DFT results

- CuSnO2 (space group P4mm): r²SCAN+SOC DOS within ~0.2 eV of E_F 0.311 states/eV per atom, mean Fermi speed 4.182 10⁵ m/s
- GeBiSbTe4 (space group R3m), free-standing 2D crystal, 1-layer-thick film: r²SCAN (remark: doubtful) IP 4.61 eV